{"compound": "Ba2ZrTiO6", "space_group": "P4/mmm", "system": "started as P4/mmm", "method": "PBE", "a-axis length [angstrom]": 5.830, "c-axis length [angstrom]": 4.160, "D_calc [g/cm3]": 5.986, "average nearest-neighbor distance ⟨d_NN⟩ [angstrom]": 2.206, "minimum distance from Ti to any other atom [angstrom]": 1.998}
{"compound": "BiTeI", "system": "sheet, +0.75% biaxial strain in its plane", "method": "PBE", "remark": "doubtful", "CBM depth below vacuum [eV]": 4.25}
{"compound": "Ge3Si2C", "space_group": "Imm2", "system": "-1.5% [001] uniaxial strain", "method": "LDA", "first-shell C bond distance (max.) [angstrom]": 1.870, "mean lateral strain ε_lat [%]": 0.455}
{"compound": "ordered Hf0.4Zr0.6N", "space_group": "R-3m", "system": "-3% (0001) biaxial strain", "method": "PBE", "volume per atom [Å³ per atom]": 11.5}
{"compound": "ordered HgS0.875Se0.125", "space_group": "P3m1", "method": "PET-OMAD-S (machine-learned potential)", "min. optical phonon freq. at Γ (imag. as negative) [1/cm]": 12.48}
{"compound": "CoNi2Sn6", "space_group": "P-3m1", "method": "LDA", "electronic density of states near the Fermi level (within about 0.2 eV) [states/eV per atom]": 0.473}
{"compound": "ordered Hf0.25Zr0.25Ti0.5S2", "space_group": "Pm", "method": "CHGNet 0.3.0 (machine-learned potential)", "volume per atom [Å³ per atom]": 19.2}
{"compound": "MgZn5O6", "space_group": "R3", "method": "SevenNet-0 (machine-learned potential)", "ΔE_f [eV/atom]": -1.67}